GGA-PBEsol predicts that ZrTiO4 [I41/a] (remark: doubtful) has a harmonic average of the effective mass of holes over crystal directions of 1.666 m0.
r²SCAN predicts that Mg3Zn3SSe5 [Cm] (+0.75% biaxial strain in the (001) plane) has a harmonic average of the effective mass of holes over crystal directions of 0.418 m0, a strain-induced change in total energy of 0.899 meV per atom and a half-trace of the in-plane stress tensor (compression negative) of 0.832 GPa.